{"formula": "CuPt-ordered Ga0.5Al0.5As", "xc": "PBE", "calculated VBM–CBM gap [eV]": 0.68}
{"formula": "strontium titanium tin oxide Sr2TiSnO6", "sg": "I4/m", "case": "on the lattice of Sr2ZrSnO6", "xc": "PBE", "lowest zone-centre optic mode frequency (negative when imaginary) [cm-1]": -50.26, "average electronic part of the relative permittivity": 5.223, "direction-averaged n(0)": 2.285, "birefringence Δn (ne − no)": 0.014}